DFT results

Formula; Case; Functional; Remark; Total IR intensity of their stretching modes before the reaction step (electric field normal to the surface) [km/mol]
α-quartz SiO2(10-10) with 7.6 vicinal silanols per nm²; those unreacted O-H bonds that were held in place (9 per cell) around the step O-H* + SiMe3(NMe2) → O-SiMe3* + HNMe2, 1.3 nm² cell; finite-field PBEsol; "not checked against measurements; each bond is taken as a local mode"; 22